{"formula": "gaseous SiH(OEt)3⁺", "case": "doublet, cation of: triethoxysilane", "xc": "ωB97X-D3(BJ)", "lowest Hirshfeld spin population on one ethoxo ligand": 0.01, "highest Hirshfeld spin population on one ethoxo ligand": 0.91}